Computed values

orthorhombic Ta$_2$WMoS$_8$ (Pmm2) was studied in r2SCAN+D3(BJ), where its electronic density of states near the Fermi level (within about 0.4 eV) equals 0.320 states/eV per atom. Within DFT-PBEsol, orthorhombic Hf$_2$ZrSnO$_8$ (Pmm2) is found to have a conduction-band effective mass of 0.44 m₀.